Simulation summary

DFT (r2SCAN) predicts that Ca/Ta co-substituted wurtzite GaN with cation-site fractions of 25% Ca and 12.5% Ta (stress-free, one quasi-random Ga30Ca12Ta6N48 cell, uniform polarization reversal through the layered hexagonal structure) (remark: the same calculation in r2SCAN+rVV10 missed its lab check; real films switch at far lower fields) has an intrinsic switching field from the maximum slope of the energy path, forward of 23.2 MV/cm and an intrinsic switching field from the maximum slope of the energy path, backward of 23.2 MV/cm. PBEsol on r2SCAN+rVV10 geometries predicts that a T-phase (P42/nmc) ZrO2 (001) film with 8 layers of metal ions and vacuum on both sides (indexed on a 3.6 × 3.6 × 5.2 Å cell, with 2 H2O taken up on each face per 26 Å² cell) (remark: not checked against measurements; it may have no barrier to the lower form; only metastable) has a relative energy (references: bulk monoclinic P21/c and free H2O, 0 K) of 97.9 meV per cation. r2SCAN on HSE06 geometries predicts that the Mg–P complex (Mg_{Si}–P_{Si}) in alpha-quartz silicon(IV) oxide in P3221, no. 154 (charge 0, spin 1/2, about C1 symmetry, nucleus: Mg with 4 O at 1.83 to 1.99 Å, part of the defect, 1.99 Å from the atom with the most spin) (remark: HSE06, which gave the structure, may spread the hole too far; the isotropic part lacks core polarization) has an isotropic hyperfine constant a(²⁵Mg) of 3.63 MHz and an axial component b of the ²⁵Mg hyperfine tensor (A_∥ = A_iso + 2b) of -0.11 MHz. B3LYP-D4/C-PCM with no outer waters predicts that [In(NO3)3(H2O)3](aq) (octahedral, singlet, ligand bound by 3 O; ligand, in any protonation state: nitrate) has a minimum In–O_ligand bond length of 2.190 Å, a longest bond length from In to the ligand's O of 2.211 Å, a shortest In–O(water) distance of 2.194 Å and a longest In–OH2 bond length of 2.205 Å. PBE0-D3(BJ) on r2SCAN+rVV10 geometries gives one Kr atom in amorphous hydrogenated silicon carbonitride (a-SiCN:H) containing 39 at.% hydrogen (Si36N22C28H54 model) (at one cell's lowest site, centred 2.37 Å from the nearest atom of the undisturbed glass, closest contact Kr to H 2.42 Å) (remark: not checked against measurements; the glass is a bond-switching model) an incorporation energy relative to the isolated gas species (negative if bound) of -0.06 eV. LDA on r2SCAN+rVV10 geometries gives tetragonal (P4mm) PbTiO3(001) sandwiched between SrO-terminated SrRuO3(001) electrodes under short-circuit conditions (17 cation planes thick, ending in TiO2, cubic perovskite SrRuO3 strained to fit the film, abrupt single-domain model, with Hf in place of all the outermost cations at its top interface, polarized toward the top interface) (remark: the same calculation in HSE06 missed its lab check; sensitive to spin; a band edge is near the Fermi level in r2SCAN+rVV10, so carriers may spill into the film) an n-type SBH (polarization away from the interface) of 1.24 eV, a φ_Bn at the interface where P points from the film into the electrode of -0.14 eV, a hole barrier height for polarization directed away from the interface of 0.31 eV and a hole injection barrier at the electrode to which the polarization points of 1.69 eV. r2SCAN+rVV10 predicts that Ti_2 on single-layer WSe2 (unreacted with the surface) (remark: this method missed its lab check) has an energy of the heaped or upright form less the flat-lying form of 0.76 eV. scalar-relativistic r2SCAN predicts that an isolated pair of neutral Se and Sb atoms (lowest electronic state found, the interaction energy over the bare nuclei's repulsion) (remark: not checked against measurements) has a screening function φ(2.2 Å) of -0.000264. RPBE gives the Al adatom on Al/Ni-terminated CsCl-type NiAl(211) (ideal cut) (remark: the same calculation in r2SCAN missed its lab check on pure metals' adatoms) a migration barrier parallel to [01-1] of 1.11 eV, an activation energy for diffusion along [01-1] (formation + migration), stoichiometric crystal at 300 °C of 1.45 eV, a migration barrier perpendicular to [01-1] of 0.73 eV and an Arrhenius activation energy for diffusion (formation + migration) at right angles to [01-1], stoichiometric material at 300 °C of 1.07 eV. transition-state theory on optB88-vdW//r2SCAN+rVV10 predicts that the reaction Mo(NMe2)4 → Mo(NMe2)3* + NMe2* (with one of the surface's OH2 pulled off it and onto the Mo in the product's settled form; Mo(NMe2)4 = tetrakis(dimethylamido)molybdenum) on amorphous Ta2O5 with 4.7 OH per nm² (1.27 nm² cell, gas at 10 Pa) (remark: r2SCAN+rVV10 missed its lab check on sticking probabilities; an upper limit; crowded by its periodic images; from a constrained structure, not a true saddle; one patch of a glass that a learned potential made; the product can fall back, so it assumes a further step that takes 1 s; the slab has a lower form; with estimated vibrations) has a lg(r_net / s⁻¹) per site, competing pathways excluded, T = 150 °C of 2.7, a lg(r_net / s⁻¹) per site, competing pathways excluded, T = 250 °C of -0.6, a lg(r_net / s⁻¹) per site, competing pathways excluded, T = 350 °C of -2.9 and a lg(r_net / s⁻¹) per site, competing pathways excluded, T = 450 °C of -4.6. ωB97X-D3(BJ) predicts that gaseous ZnHEt⁺ (doublet, cation of: ethylhydridozinc) has a ZPE of 1.846 eV. r2SCAN+rVV10 on r2SCAN geometries gives an extra Ba atom in organosilicate glass (SiCOH) with two methyl groups to three Si (charge +2, mean over cells) (remark: not checked against measurements; the glass is a bond-switching model; a saddle is unconfirmed) a diffusion barrier for 10 Å of travel starting at the global-minimum site of 1.81 eV. optB88-vdW//rev-vdW-DF2 gives scission of a ring bond in cyclo[C(CHC)CHCHCHCH]*, yielding CHCHCHCHCCHC*, on Rh(111) (remark: the same calculation in rev-vdW-DF2 missed its lab check) an activation barrier relative to the adsorbed reactant of 1.20 eV. optB86b-vdW gives bilayer α-In2Se3 with AbBcA BaCcB stacking (tetrahedral sides facing away from each other) (at -1% biaxial strain, sites lettered from the bottom, anions in capitals) (remark: not checked against measurements; a layer's own planes slip at some shifts, so it may keep its form only by symmetry) a VBM relative to the vacuum level above of -5.123 eV and a conduction band edge with respect to the vacuum level above the slab of -4.575 eV. DFT (r2SCAN) predicts that Al replacing Si at the (211) twin in C11b-structured WSi2 (substituting for Si 2.0 Å from the boundary plane, one solute atom per 0.85 nm²) (remark: not checked against measurements) has a segregation energy relative to a substitutional site in bulk WSi2 (negative = favorable segregation) of 0.03 eV. DD-RSH-CAM gives Zn replacing Mg in rutile magnesium difluoride in P42/mnm, no. 136 an emission linewidth at 300 K for electron capture by the +1 charge state of 1.01 eV. B3LYP-D4/C-PCM with no outer waters gives aqueous [Al(H2P2O7)(H2O)5]⁺ (octahedral, singlet, ligand bound by 1 phosphoryl O, protonated at phosphoryl O ×2; ligand, in any protonation state: pyrophosphate) a highest ν_harm of 3807 cm⁻¹. scalar-relativistic Hartree-Fock gives an isolated pair of neutral K and Hf atoms (lowest electronic state found, relative to the separate atoms) (remark: not checked against measurements) an interaction energy ΔE_int at 0.3 Å of 7898.3 eV, an interaction energy ΔE_int at 0.35 Å of 5265.0 eV, an interaction energy ΔE_int at 0.4 Å of 3627.9 eV, an interaction energy ΔE_int at 0.45 Å of 2539.1 eV, an interaction energy ΔE_int at 0.5 Å of 1813.1 eV and an interaction energy ΔE_int at 0.6 Å of 995.1 eV. harmonic transition-state theory on rev-vdW-DF2 gives the fragmentation of surface-bound SiBr3N(CH3)2 into surface-bound N(CH3)2 and SiBr3 on the Si-terminated (021) plane of C49-type TiSi2 (a shortest, b longest) (remark: this method missed its lab check on barriers; only an estimate, as no saddle converged) a log10 k_fwd (s⁻¹) at 200 °C of -1.0, a log10 k_fwd (s⁻¹) at 300 °C of 1.4, a log10 k_fwd (s⁻¹) at 400 °C of 3.2, a log10 of the reverse rate coefficient in s⁻¹ per surface site at 300 °C, for unit coverages of the reacting species of -6.0 and a log10 of the reaction probability per incident gas molecule at 300 °C of -10.9. HSE06 on r2SCAN geometries gives a Ga atom (bonded to 4 O at 1.82 to 1.86 Å) in low-density amorphous structure of InGaZnO4 at 5.24 grams per cubic centimetre (defect-free, quenched sample 2) (remark: such values missed their lab check; a learned potential made the glass) a ⁷¹Ga quadrupolar coupling constant C_Q of 9.1 MHz. PBEsol + Landauer transport gives the bcc Mo(110) / Pnma Rh2Si(010) junction (listed from the bottom up, matched at 6:1 surface cells, strained by up to 2.4%, each crystal's close-packed rows turned from the last one's by 5°) (remark: the same calculation in r2SCAN missed its lab check on sharp joins of pure metals; an idealized interface) a RA product of 2.47 fΩ m², a mean probability of electron backscattering into the lower Mo for incidence from that side of 79.1 %, a R̄ (incident from the upper Rh2Si) of 48.2 % and a specific Landauer conductance (per unit area) of 0.2575 ×10¹⁵ S/m². r2SCAN+rVV10 gives the reaction SiH2Cl* → SiHCl* + H* (decomposition of an adsorbed fragment; the group's H moves to a surface Si atom that is three or more bonds from its site, and its Si atom bonds to a surface Si atom that is two bonds from its site) at the two atoms of one dimer (Ge-SiH2Cl and Ge-Cl) on Si(001)-(2×1) with no spectator adsorbates around the reaction site (2.36 nm² cell) (remark: this method missed its lab check on barriers; a lower path may exist; other bonds change too) an activation energy E_a of 1.51 eV and a reverse reaction barrier of 2.42 eV. r2SCAN+rVV10 predicts that OH adsorbed on bare monoclinic HfO2(-111) (coverage 0.76 per nm², intact) has a shortest interfacial O-Hf bond, adsorbate O to substrate Hf of 2.15 Å and a largest change in oxygen-hydrogen bond length on adsorption of -0.009 Å. optB88-vdW//r2SCAN+rVV10 gives Mo(CO)6 adsorbed on a full inhibitor layer of (dimethylamino)trimethylsilane (bound by SiMe3(NMe2) → SiC5H14N* + ½ H2; 2.0 per nm²), less one molecule per cell, on bare W(110) slab (1.48 nm² cell) (remark: not checked against measurements) an adsorption energy of the intact molecule, negative when bound of -0.79 eV. DFT (r2SCAN) predicts that Si substituting for Co at the coincidence interface of B20 CoSi(001) with TiN(001) (substituting for Co 1.9 Å from the interface plane, one antisite atom per 0.77 nm², matched at 4:9 surface cells, rotated by 0°, TiN strained by -2.4% and -2.4%) (remark: not checked against measurements; an idealized interface, with no sites tried inside the TiN; the host has moments that may be an artifact; the interface was relaxed in a higher electronic state) has a segregation energy relative to a substitutional site in bulk CoSi (negative = favorable segregation) of -1.48 eV. r2SCAN+rVV10 predicts that a shorted capacitor of tetragonal (P4mm) KNbO3 (001) between VN(001) electrodes (17 cation planes thick, ending in KO, rock-salt VN strained to fit the film, abrupt single-domain model, polarity named as it started, planes counted from the interface that the polarization points away from) (remark: not checked against measurements; the film lost most of its polarization as it relaxed) has a plane-resolved DOS at E = E_F in cation plane no. 7 of 0.0091 per eV per cation, a plane-resolved DOS at E = E_F in cation plane no. 8 of 0.84 per eV per cation, a plane-resolved DOS at E = E_F in cation plane no. 9 of 0.013 per eV per cation, a plane-resolved DOS at E = E_F in cation plane no. 10 of 1.0 per eV per cation, a plane-resolved DOS at E = E_F in cation plane no. 11 of 0.012 per eV per cation and a plane-resolved DOS at E = E_F in cation plane no. 12 of 0.80 per eV per cation. ωB97M-V without VV10//ωB97X-D3(BJ) predicts that gaseous BCl(NMe2) (name: chloro(dimethylamido)boron) (remark: not checked against measurements) has a mean static electronic polarisability of 9.94 Å3. r2SCAN+rVV10 gives polar orthorhombic (Pca21) HfO2 with Y on 6.25% of the cation sites and compensating vacancies on 1.56% of the O sites ((001) film at +3% biaxial strain, one quasi-random Hf30Y2O63 cell) (remark: not checked against measurements) a lattice constant a of 5.402 Å, a cell parameter b of 5.185 Å and a c-axis lattice constant of 4.992 Å. r2SCAN+rVV10//rev-vdW-DF2 gives SiH2(CH3)2(a) → SiH2CH3(a) + CH3(a) on the iridium (111) surface (remark: the same calculation in rev-vdW-DF2 missed its lab check; it probably has a faster way to split; no saddle was found on the path; a reactant or product has no intact minimum; further bonds break past the saddle) a highest energy on the proposed pathway, relative to the vapour-phase reactant of -0.42 eV. HSE06 (partly with r2SCAN force constants) + T-matrix and Boltzmann transport predicts that Co on Al's site in zinc-blende AlAs in F-43m (charge -1, 3 unpaired electrons, no free-carrier scattering) (remark: the same calculation in r2SCAN missed its lab check on dopants that give free carriers; the defect's scattering is probably a little low; leaves out scattering by the defect's spin or reorientation) has a phononic thermal conductivity at 300 K with 1 × 10¹⁷ defects per cubic centimeter of 100 W/mK, a phononic thermal conductivity at 300 K with 1 × 10¹⁸ defects per cubic centimeter of 99.0 W/mK, a lattice thermal conductivity at 300 K for a defect concentration of 1 × 10¹⁹ cm⁻³ of 91.0 W/mK, a 300 K lattice thermal conductivity at a defect density of 1E20 cm-3 of 57.8 W/mK and a lattice thermal conductivity at 300 K for a defect concentration of 1 × 10²¹ cm⁻³ of 23.0 W/mK. DFT (r2SCAN) gives the Si–O complex (Si_{N}–O_{i}) in β-trisilicon tetranitride (in its lowest form at each charge) (remark: not checked against measurements) a (1-/3-) level relative to the valence band maximum of 4.20 eV, a pressure derivative of the (-1/-3) level position above the valence-band maximum of -17 meV/GPa and a pressure coefficient of the (-1/-3) transition level relative to the conduction band, as depth below the CBM of 32 meV/GPa. r2SCAN+rVV10 predicts that Sn-site vacancy in a freestanding two-dimensional SnO monolayer (remark: the same atoms are lower as another defect; an unsure charge correction; such values missed their lab check) has a (2+/1+) level relative to the valence band maximum of -0.64 eV, a (2+/1+) level's depth below the conduction band minimum of 4.05 eV and a (+2/+1) charge transition level relative to the vacuum level of -6.49 eV.